* (2×2)-O/Ru(0001) (0.25 ML, hcp hollow), Al atom (bonded to 2 C, and to O and Ru of the surface) of intact adsorbed AlMe3, surface coverage 0.99 nm⁻²: PBEsol ΔSCF on r²SCAN+rVV10 geometries (remark: its lab check passed, but had no case like this; partly dissociated, with a bond stretched by over 18%; its calibration, in a metal, may not carry over; at best metastable, as a reacted form is lower) BE(Al 2p3/2) relative to the Fermi edge with single-line experimental calibration 73.31 eV
* amorphous Si3N4 with 4.3 NH2 and 4.3 NH per nm², reaction [C2H3O2]* + Ru(tmm)(CO)3 → [C2H3O2]Ru(tmm)(CO)2* + CO (Ru(tmm)(CO)3 = tricarbonyl(trimethylenemethane)ruthenium) at a full inhibitor layer of acetic acid (bound by AcOH + NH2* → C2H3O2* + NH3; 4.3 per nm²), 1.16 nm² cell, gas at 10 Pa: transition-state theory on rev-vdW-DF2//r²SCAN+rVV10 (remark: not checked against measurements; an unconfirmed saddle; its edge-sharing tetrahedra may be unusually reactive; one patch of a glass that a learned potential made; the slab has a lower form; with estimated vibrations) Arrhenius activation energy for reaction from the adsorbed state (250 °C) 1.90 eV, log10 of the surface reaction rate constant relative to the adsorbed state, k in s⁻¹, T = 250 °C -4.8, log10 of the backward rate constant (s⁻¹) at 250 °C 8.2, log10 of the reaction probability at 250 °C -18.1